DFT results

| Compound | Space group | Method | Result |
|---|---|---|---|
| half-Heusler SnIrNb | - | HSE06 + spin-orbit coupling | thermoelectric power of the undoped crystal at 900 K with density-of-states scattering -684 uV/K |
| SnZnSbAs | R3m | HSE06 + spin-orbit coupling | thermoelectric power of the undoped crystal at 300 K with density-of-states scattering 282 uV/K; thermoelectric power of the undoped crystal at 600 K with density-of-states scattering 67 uV/K; thermoelectric power of the undoped crystal at 900 K with density-of-states scattering -11 uV/K |